{"formula": "intermetallic Nb3Ir5", "sg": "No. 38", "xc": "MACE-MPA-0 (machine-learned potential)", "bulk modulus [GPa]": 301}
{"formula": "strontium tin telluride SrSn2Te3", "sg": "No. 164", "xc": "PET-OMAD-S (machine-learned potential)", "bulk modulus [GPa]": 39}
{"formula": "yttrium niobium sulfide YNbS4", "sg": "No. 15", "xc": "PBEsol", "bulk modulus [GPa]": 81}
{"formula": "Mg2ZrN2", "sg": "P-3m1", "xc": "PBEsol", "bulk modulus [GPa]": 116}
{"formula": "intermetallic Cu2Ir", "sg": "No. 63", "xc": "PBEsol", "bulk modulus [GPa]": 217}
{"formula": "MgLaAg2Hg2", "sg": "P-3m1", "xc": "PET-MAD-S 1.6 (machine-learned potential)", "bulk modulus [GPa]": 64}
{"formula": "intermetallic CaHfCu4Al2", "sg": "No. 187", "xc": "PBEsol", "bulk modulus [GPa]": 87}
{"formula": "intermetallic La3ZnCdSn2", "sg": "No. 44", "xc": "MACE-MPA-0 (machine-learned potential)", "bulk modulus [GPa]": 48}
{"formula": "mercury gallium bromide HgGaBr", "sg": "No. 156", "xc": "rev-vdW-DF2", "bulk modulus [GPa]": 16}
{"formula": "Cs2O5SSe", "sg": "No. 1", "xc": "SevenNet-l3i5 (machine-learned potential)", "bulk modulus [GPa]": 14}
{"formula": "intermetallic Ta2Cr3Mn", "sg": "No. 166", "xc": "MACE-MPA-0 (machine-learned potential)", "bulk modulus [GPa]": 236}
{"formula": "potassium barium arsenide KBaAs", "sg": "No. 216", "xc": "PBEsol", "bulk modulus [GPa]": 24}
{"formula": "YFeO3", "sg": "R-3c", "xc": "PBEsol", "remark": "doubtful", "bulk modulus [GPa]": 171}
{"formula": "Br3ClORbV", "sg": "No. 1", "xc": "r2SCAN", "bulk modulus [GPa]": 10}
{"formula": "BBr2MgO3TlZn", "sg": "No. 146", "xc": "SevenNet-l3i5 (machine-learned potential)", "bulk modulus [GPa]": 33}
{"formula": "ordered MgTe0.25S0.5Se0.25", "sg": "No. 25", "xc": "PBEsol", "bulk modulus [GPa]": 49}